DFT results

crystal & symmetry & case & theory & result \\
\hline
InGa2Al4N7 & R3m & neutral N vacancy (site 4 of 7), 42-atom cell & r²SCAN & total spin moment m_s of the cell 1 μB; maximum site-projected spin moment 0.072 μB \\
ZrMg2O4 & Fd-3m & neutral Vac_Mg center, 28-atom host supercell & PBEsol & total spin moment m_s of the cell 2 μB; maximum site-projected spin moment 0.281 μB \\
BiIn3Te6 & - & neutral Te vacancy (site 4 of 6) in a sheet, 40-atom cell, from the pure elements & PBEsol & formation enthalpy 0.9 eV \\
Ti5Ge3 & P-31m & Ga_Ge center, site fraction 1/18 & HSE06 & substitution energy E_sub 0.7 eV \\
Mg5CaAs4 & P-3m1 & (11-20) face, slab thickness = 8.6 Å & SG4 & conduction band minimum below the vacuum level 3.4 eV \\
Y6Al2N & Fm-3m & (111) surface, 5.5 Å film & r²SCAN+SOC & work function 3.7 eV \\
Sc4ZrRh5 & P4/mmm & - & PET-OMat-S (machine-learned potential) & compression modulus 137 GPa \\
AlSiO3 & P-31m & - & HSE06 & computed energy gap 6.8 eV \\